Simulation summary

Calculations on the recoil ejection of SiH from the surface of Si₀.₅Ge₀.₅(100)-(2×1):H surface with one H bonded to each dimer atom (kick along the outward normal to the group SiH as a whole, which has 2 Si-Ge and 1 Si-Si bonds to the surface and whose Si lies 1.50 Å below the highest atom, 1.22 nm² cell at 0 K) with r2SCAN molecular dynamics (remark: not checked against measurements; a weaker kick sends it skimming sideways, and might free it in the end) yield a threshold recoil energy of 8.79 eV and a recoil threshold in units of the frozen-atom removal energy of 1.30.
With r2SCAN molecular dynamics, we obtain for the recoil ejection of InF from the surface of a-InGaZnO₄, initially bare, with O swapped for 2 F at 7.7 nm⁻² (kick along the outward normal to the group InF as a whole with ligands that it shared with its neighbours, which has 2 In-O, 3 In-F and 1 F-Zn bonds to the surface and whose In lies 1.78 Å below the highest atom, 1.16 nm² cell at 0 K) (remark: not checked against measurements; may be off, as the trajectory didn't conserve energy well; it passes close to another atom; a learned potential made the glass; the threshold for a recoil of one of its atoms alone could be quite different) a recoil energy threshold for removal of In as InF₃ of 9.26 eV.
Calculations on the recoil ejection of O from the surface of bare bixbyite In2O3(111) (kick along the outward normal to the O atom, which has 3 O-In bonds to the surface and is outermost, 1.78 nm² cell at 0 K) with r2SCAN molecular dynamics (remark: not checked against measurements; not converged with the k-mesh) yield a threshold recoil energy of 6.38 eV and a recoil threshold in units of the frozen-atom removal energy of 1.07.
Calculations on the recoil ejection of Mo from the surface of pristine Mo(100) after an uptake of 10.1 S atoms nm⁻² (kick along the outward normal to Mo, 9 Mo-Mo and 4 Mo-S bonds to the surface, 1.56 Å below the highest atom, 0.79 nm² cell at 0 K) with r2SCAN molecular dynamics (remark: this method missed its lab check on differences between elements' cohesive energies; it probably has to squeeze past another atom) yield a threshold recoil energy of 10.8 eV and a recoil threshold in units of the frozen-atom removal energy of 1.48.
With r2SCAN molecular dynamics, we obtain for the recoil ejection of Mo from the surface of ML MoS₂ (Mo bonded to 6 S atoms of the slab and 1.56 Å lower than the highest atom, initial velocity along the outward normal, 1.40 nm² supercell, T = 0 K) (remark: it probably has to squeeze past another atom) a threshold recoil energy of 20.4 eV and a recoil threshold in units of the frozen-atom removal energy of 1.49.
With r2SCAN molecular dynamics, we obtain for the recoil ejection of O from the surface of initially clean TiN(100) in which N is replaced by 2 O, 8.4 per square nanometre (O bonded to 3 Ti atoms of the slab and 0.21 Å lower than the highest atom, initial velocity along the outward normal, 0.71 nm² supercell, T = 0 K) (remark: not checked against measurements) a threshold recoil energy of 11.1 eV and a recoil threshold in units of the frozen-atom removal energy of 1.21.
With r2SCAN molecular dynamics, we obtain for the recoil ejection of F from the surface of initially bare W(110), then modified (added F: 4.7 per nm²) (kick along the outward normal to the F atom, which has 3 F-W bonds to the surface and lies 0.12 Å below the highest atom, 0.85 nm² cell at 0 K) (remark: this method missed its lab check on differences between elements' cohesive energies) a threshold recoil energy of 5.28 eV and a recoil threshold in units of the frozen-atom removal energy of 1.02.